DFT results

HSE06 hybrid DFT predicts that a neutral N interstitial in Sc4As2SeS in P2/m (32-atom cell) has a density of states N(E) averaged over approximately EF ± 0.4 eV of 0.296 states/eV per atom.
HSE06 hybrid DFT predicts that a neutral C interstitial in Fe13Si3 in Pm-3m (32-atom cell) has a density of states N(E) averaged over approximately EF ± 0.4 eV of 0.388 states/eV per atom, a spin polarization near EF of -41.97 %, a total spin magnetic moment of the cell of 65.5 μ_B and a largest atomic spin magnetic moment of 3.058 μ_B.
GAM predicts that intermetallic PdIn2 in I4/mcm has a density of states N(E) averaged over approximately EF ± 0.4 eV of 0.413 states/eV per atom.
HSE06 hybrid DFT predicts that strontium on the tantalum site (SrTa) (7-fold site) in Ta3B4 (tantalum boride) in Immm (1-in-15 replacement) has a density of states N(E) averaged over approximately EF ± 0.4 eV of 0.195 states/eV per atom.
r2SCAN-L gives Pb2FeNbO6 (lead iron niobium oxide) in Amm2 (remark: not the ground state) a density of states N(E) averaged over approximately EF ± 0.4 eV of 0.209 states/eV per atom, a spin polarization near EF of -52.82 % and a largest atomic spin magnetic moment of 3.728 μ_B. When PbFe0.5Nb0.5O3 (alloy, rhombohedral perovskite, R3) is measured, the ordered moment is 2.55 μB (polycrystal, for Fe, 4.2 K, neutron diffraction).
r2SCAN+SOC gives Mn substituting for Ir (site 2 of 2) in Ru3Ir2 in P-6m2 (8.33% Mn) a density of states N(E) averaged over approximately EF ± 0.4 eV of 0.868 states/eV per atom.
r2SCAN meta-GGA predicts that neutral oxygen in an interstitial position (O_i) in Ti5Al2C2N in R-3m (supercell of 40 atoms) has a density of states N(E) averaged over approximately EF ± 0.4 eV of 0.362 states/eV per atom.
DFT-LDA gives Ca2MnNi4As3 (calcium manganese nickel arsenide) in P-4m2 (remark: not the ground state) a density of states N(E) averaged over approximately EF ± 0.4 eV of 0.659 states/eV per atom, a spin polarization near EF of 1.00 % and a largest atomic spin magnetic moment of 3.776 μ_B.
r2SCAN meta-GGA gives a neutral vacancy on the copper sublattice (VCu) (6-fold site) in Cu2ZnO4 (copper zinc oxide) in R3m (supercell of 28 atoms) a density of states N(E) averaged over approximately EF ± 0.4 eV of 0.706 states/eV per atom.
r2SCAN meta-GGA predicts that phosphorus on the nitrogen site (PN) (next to 3 Nb and 3 Ti) in ZrTiNb2N4 (zirconium titanium niobium nitride) in P3m1 (1-in-16 replacement) has a density of states N(E) averaged over approximately EF ± 0.4 eV of 0.322 states/eV per atom.
r2SCAN+D3(BJ) gives AsP3 in R3m a density of states N(E) averaged over approximately EF ± 0.4 eV of 0.158 states/eV per atom.
r2SCAN+SOC predicts that intermetallic ScRhAu2 in I-4m2 has a density of states N(E) averaged over approximately EF ± 0.4 eV of 0.444 states/eV per atom.